DFT results

ωB97M-V/C-PCM//B3LYP-D4 predicts that the oxidative attack of H2O2 on the Ga–As bond of the GaCl2(H2O)–AsH2 cluster model of GaAs in water (stepwise oxidative pathway, 1 M etchant, 3 added explicit waters) (remark: this method missed its lab check; includes the metal's uptake of water; the metal may hold too few waters) has a relative Gibbs energy of the pre-reactive complex (25 °C, separated reactants as zero) of 12.1 kJ/mol, a Gibbs energy of the intermediate relative to the separated reactants (with the bond whole and no new group other than water on the metal after the oxidant has split, 25 °C) of -243.2 kJ/mol and a ΔG(separated reactants → product complex) at 25 °C of -305.5 kJ/mol.

r2SCAN+rVV10 predicts that HfO2 (polar orthorhombic, No. 29) doped with Nb on 12.5% of cation sites and N on 6.25% of anion sites (no applied stress, Hf28Nb4O60N4 quasirandom supercell (one configuration), homogeneous reversal via polar-spacer layer interchange) (remark: this method missed its lab check; real films switch at far lower fields) has an intrinsic switching field from the maximum slope of the energy path, forward of 15.4 MV/cm and an intrinsic coercive field for backward switching, from the steepest slope of the energy path of 11.1 MV/cm.

RPBE//rev-vdW-DF2 gives the reaction HCN* → CN* + H* on Si-terminated hexagonal MoSi2(10-11) (remark: the surface itself rearranges; no saddle, as the path falls straight to the products) a top of the proposed energy profile, referenced to the adsorbed reactant of 1.08 eV and an energy of the highest point on the proposed path relative to the gas-phase reactant of -0.08 eV.

r2SCAN+rVV10 predicts that a single Ta adatom on the Al(111) surface has a nearest Al neighbor distance in the transition-state geometry of the most favorable hop of 2.40 angstrom, a z_TS − z_top(clean) for the lowest-barrier hop of 1.61 angstrom and an absolute Hirshfeld spin moment of the adatom at the saddle point of the easiest hop of 0.89 μB.